First-principles data

Task: estimate the DFT-HSE06 result for amorphous La42Si39Al19 oxide (remark: a learned potential made the glass).
Answer: calculated band gap Eg including band-tail states 5.61 eV